| crystal | space group | system | measured | method | remark | result |
|---|---|---|---|---|---|---|
| Cr2VO4 | Fd-3m | - | - | PW91 | - | energy of formation -1.87 eV/atom |
| ordered MgSn$_{0.5}$Si$_{0.5}$N$_2$ | I$\bar{4}$, no. 82 | (100) face, 4.7 Å thick | - | HSE06@PBE | - | calculated band gap 1.67 eV |
| ordered Zr$_{0.5}$Ti$_{0.5}$O$_2$ | Pmn2$_1$, no. 31 | (100) face, 5.8 Å thick | - | HSE06 | - | electron affinity 2.83 eV |
| ordered In$_{0.5}$Ga$_{0.5}$Sb | P3m1, no. 156 | (11$\bar{2}$0) face, 8.9 Å thick | - | PBEsol | - | surface energy 0.40 J/m2 |
| Mg1 O6 Sn5 | Pmm2, no. 25 | - | - | r2SCAN+rVV10 | - | lattice constant a 3.778 Å; lattice constant b 11.41 Å; lattice constant c 4.766 Å; density 5.771 g/cm³; mean distance to the nearest neighbour 2.128 Å; mean distance from Sn to its 4 nearest neighbours 2.206 Å |
| ordered Cd$_{0.5}$Zn$_{0.5}$Te | P3m1, no. 156 | (11$\bar{2}$0) face, 4.5 Å thick | - | PBE | - | mean distance to the nearest neighbour 2.641 Å; distance between the film's outermost nuclei 2.917 Å; shortest distance between two atoms 2.593 Å |
| cobalt | - | (0001) thin film, thickness ≈ 14 Å, Ir substituted for the outermost Co | - | WC | - | density of states within about 0.2 eV of the Fermi level 1.059 states/eV per atom; spin polarisation near the Fermi level -25.89 %; largest spin moment on one atom 1.707 μB |
| CoAgAl2 | P4/mmm | Sn substituting for Al, 1 in 16 | - | PET-OMat-S (machine-learned potential) | - | substitution energy 1.32 eV |
| chalcopyrite zinc germanium phosphide | I$\bar{4}$2d, no. 122 | (110) face, 5.8 Å thick | - | PBE | - | surface energy 0.76 J/m2 |
| ferroelectric orthorhombic hafnium oxide | - | (100) face, 7.8 Å thick | HfO2 (phase not stated): electron affinity 2.5 eV | PBEsol | - | electron affinity 3.17 eV |
| C3 O8 Si1 | C2, no. 5 | - | - | PBEsol | - | volume 8.6 Å³/atom |
| BiSb | P2/m | (001) surface, 6.4 Å film | - | HSE06 | doubtful: the k-points may have missed a band edge, or a crossing of bands | electron affinity 3.52 eV |
| Ba2 Nb1 O6 Ti1 | P4/mmm, no. 123 | - | - | MACE-MPA-0 (machine-learned potential) | - | volume 13.8 Å³/atom |
| Ti1 W4 | C2/m, no. 12 | (100) face, 19.2 Å thick | - | PBE | doubtful: it includes the strain energy of another functional's geometry | surface energy 3.43 J/m2 |
| Co1 Fe3 Ni1 Pt1 | P3m1, no. 156 | (11$\bar{2}$0) face, 7.9 Å thick | - | revPBE | - | net moment 1.81 μB/atom |
| TaP | I41md | - | - | PET-OMAD-S (machine-learned potential) | - | volume 15.4 Å³/atom |
| Ni2 Pd1 | Immm, no. 71 | (100) face, 6.6 Å thick | - | BLYP | - | density of states within about 0.2 eV of the Fermi level 1.868 states/eV per atom; spin polarisation near the Fermi level -77.96 %; largest spin moment on one atom 0.854 μB |
| alpha-Sr2CrO4 | I4/mmm | (001) surface, 19.1 Å film | - | PBE | - | work function 2.66 eV |
| Nb1 P2 V1 | Imm2, no. 44 | (010) face, 6.6 Å thick | - | PET-MAD-S 1.6 (machine-learned potential) | - | surface energy 2.40 J/m2 |
| In | R-3m | (10-11) surface, 11.5 Å film | In (phase not stated): work function 4.12 eV (polycrystal or average over low-index faces) | RPBE | - | work function 3.61 eV |
| niobium phosphide | I4$_1$md, no. 109 | neutral niobium monovacancy ($\mathrm{V_{Nb}}$), 36-atom supercell | - | RPBE | - | calculated gap between filled and empty levels 0.000 eV |
| C5 Ge1 Pb1 Si5 | Cm, no. 8 | - | - | rSCAN | - | density of states within about 0.4 eV of the Fermi level 0.087 states/eV per atom |
| chalcopyrite copper indium diselenide | I$\bar{4}$2d, no. 122 | (110) face, 12.2 Å thick | - | PBEsol | - | surface energy 0.41 J/m2 |
| Ag1 Al2 Cu1 | R3m, no. 160 | (11$\bar{2}$0) face, 7.2 Å thick | - | PBEsol | - | calculated band gap 0.00 eV |
| Mo | - | (111) film, about 13 Å thick, with In for the outermost Mo | - | PBE | - | mean distance to the nearest neighbour 2.669 Å; height between the outermost atoms 12.27 Å; distance from a replaced site to the nearest atom of the rest of the film 2.896 Å |
| ordered Sn$_{0.5}$Si$_{0.5}$O$_2$ | I4$_1$/amd, no. 141 | neutral oxygen monovacancy ($\mathrm{V_{O}}$), 36-atom supercell, elemental reference states | - | LDA | - | defect formation energy 4.94 eV |
| insoluble anhydrite (calcium sulfate) | - | substitutional yttrium on the calcium site ($\mathrm{Y_{Ca}}$), 1 out of 8 | - | r2SCAN | - | lattice constant a 7.021 Å; lattice constant b 6.206 Å; lattice constant c 7.037 Å; mean distance from the doped site to its 8 nearest neighbours 2.486 Å; change in volume per atom 0.623 % |
| Cs1 O6 Rb5 | Imm2, no. 44 | - | - | PBEsol | - | longitudinal speed of sound in a polycrystal 3.194 km/s; transverse speed of sound in a polycrystal 1.567 km/s; elastic Debye temperature 186.1 K |
| Os | P63/mmc | (10-10) surface, 7.1 Å film | - | r2SCAN | doubtful: it includes the strain energy of another functional's geometry | surface energy 3.67 J/m2 |
| fluorite-type niobium dihydride | - | substitutional fluorine on the hydrogen site ($\mathrm{F_{H}}$), 1 out of 16 | - | r2SCAN | - | substitution energy -1.97 eV |
| ordered Hf$_{0.5}$Zr$_{0.5}$N | P$\bar{6}$m2, no. 187 | substitutional oxygen on the nitrogen site ($\mathrm{O_{N}}$), biaxial ε$_∥$ = -1.2% on (0001), 25% O | - | PBEsol | - | density of states within about 0.4 eV of the Fermi level 0.308 states/eV per atom |
| Ge1 N4 O2 Si2 Ti1 | P1, no. 1 | - | - | LDA | doubtful | hole mass (harmonic mean over directions) 2.760 m_e |